Simulation summary

Calculations on RaYInO4 [Pca21] with hybrid DFT (HSE06) yield a static dielectric constant of 16.3.
Calculations on CdAlSbTe [Pca21] with r2SCANh yield a static dielectric constant of 10.7.